Simulation summary

InHCl2···GeH3Cl product complex formed by gas-phase ligand exchange between InCl3 and GeH4, in the singlet electronic state by ωB97M-V//ωB97X-D3(BJ) (remark: not checked against measurements) => enthalpy at 298 K relative to the separated reactants -28.0 kJ/mol
H atom transfer from adsorbed CH3CH2CH3 to the Al-terminated NiAl(100) surface, leaving CH3CHCH3* by harmonic transition-state theory on RPBE//rev-vdW-DF2 (remark: the reactant is unbound in this method, so this means little) => log10 of the forward rate constant in s⁻¹ (200 °C) 0.6, log10 of the forward rate constant in s⁻¹ (300 °C) 2.5, log10 of the forward rate constant in s⁻¹ (400 °C) 3.9
monoclinic P21/c Hf0.5Zr0.5O2 with 12.5% cation-site Gd doping and 3.12% of O sites vacant for charge compensation, on a (001) polar-phase template at +2% epitaxial strain, in its own energetically favored orientation, one Hf14Zr14Gd4O62 quasirandom configuration by DFT-PBEsol (remark: not checked against measurements) => energy relative to the polar Pca21 film -55.0 meV per formula unit
uncovered (110) face of molybdenum, band of the antisymmetric stretch of H bonded to Mo and Si (mixed with the symmetric stretch of H bonded to Mo and Si; 2 modes per cell) at the reacting site before the step Cl* + SiH3* → SiH3Cl (earlier: SiH3Cl dissociates at its bond to Cl), slab model with a cell area of 1.1 nm² by r²SCAN+rVV10 (remark: not checked against measurements) => infrared intensity (per cell, field normal to the surface) 2.0 km/mol
the reaction 5 MoI4(g) + 16 SiH2I2(g) → Mo5Si3(s) + 13 SiI4(g) + 16 H2(g) by optB88-vdW//rev-vdW-DF2 (remark: this method missed its lab check, putting depositions too far uphill) => electronic reaction energy -10.38 eV, reaction free energy with each gas at 1 bar (200 °C) -12.50 eV, reaction free energy with each gas at 1 bar (300 °C) -12.85 eV, reaction free energy with each gas at 1 bar (400 °C) -13.22 eV
amorphous HfO2 with 6.7 OH per nm², then modified (added HF: 0.8 per nm²), recoil ejection of F from the surface, kick along the outward normal to the F atom, which has 1 F-Hf bond to the surface and lies 0.48 Å below the highest atom, 1.19 nm² cell at 0 K by r²SCAN+rVV10 on r²SCAN geometries (remark: not checked against measurements; a learned potential made the glass) => frozen-atom removal energy (to take neutral F far away with every atom frozen) 7.39 eV
ZnO, Li–Ag complex (Li_Zn–Ag_Zn), charge 0, spin 1, about Cs symmetry, nucleus: Zn with 4 O at 1.96 to 1.98 Å, 3.28 Å from the atom with the most spin, mean of 2 alike by r²SCAN on HSE06 geometries (remark: the isotropic part lacks core polarization) => isotropic ⁶⁷Zn hyperfine coupling a -6.98 MHz, axial ⁶⁷Zn hyperfine coupling b (A∥ = a + 2b) -0.76 MHz
N2H4 adsorbed on Ir(111) precovered with 2.5 Me-amd per nm², 1.61 nm² cell, Me-amd: N,N'-dimethylacetamidinate by rev-vdW-DF2 => shortest bond from adsorbate N to surface Ir 2.13 Å, longest N-H bond length within the adsorbate 1.04 Å, N-N bond length within the adsorbate 1.46 Å
IrO2 [P4_2/mnm, #136], cleavage along the (100) plane, rutile phase, oxygen termination on both faces, cut through a 0.53 Å interlayer gap by DFT-r2SCAN (remark: r2SCAN probably overstates the clean faces' magnetism) => traction (at a rigid opening of 1.4 Å) 14.9 GPa, traction (at a rigid opening of 1.9 Å) 5.97 GPa, traction (at a rigid opening of 2.6 Å) 1.70 GPa, traction (at a rigid opening of 3.6 Å) 0.30 GPa
amorphous In-Zn-O with In:Zn = 1:5, H on metal at an O vacancy holding one H (charge +1) by DFT-r2SCAN (remark: such values missed their lab check, which had only other elements; a learned potential made the glass; some sites include a lasting rearrangement of the glass) => size of the quadrupole coupling C_Q of ²H (mean over 19 sites) 0.048 MHz, size of the quadrupole coupling C_Q of ²H (lowest of 19 sites) 0.027 MHz, size of the quadrupole coupling C_Q of ²H (highest of 19 sites) 0.065 MHz, scatter (1σ) of the size of the quadrupole coupling C_Q of ²H (over 19 sites) 0.011 MHz, size of the quadrupole coupling C_Q of ²H (mean over the 7 sites where it's bonded to 1 In and 1 Zn) 0.047 MHz, size of the quadrupole coupling C_Q of ²H (mean over the 7 sites where it's bonded to 2 Zn) 0.054 MHz
bare anatase TiO2(101), reaction SiH3* → SiH2* + H* (further dissociation; following SiH3(NiPr2) → SiH3* + NiPr2*; the grafted Si is bonded to one O of the surface), 1.16 nm² cell by RPBE//r²SCAN+rVV10 (remark: not checked against measurements) => activation barrier 0.80 eV, reverse barrier 0.02 eV
4H-SiC, Nb at the Si position (Nb_Si), 4H polytype, charge -1, spin 1, on the quasi-cubic site of Si, about C3v symmetry, nucleus: C with 3 Si at 1.85 Å and 1 Nb at 2.23 Å, 2.23 Å from the atom with the most spin by DFT-HSE06 => principal ¹³C hyperfine value (smallest in size) -12.8 MHz, principal ¹³C hyperfine value (middle in size) -12.8 MHz, principal ¹³C hyperfine value (largest in size) -13.1 MHz, core-polarization part of the isotropic ¹³C hyperfine coupling 0.80 MHz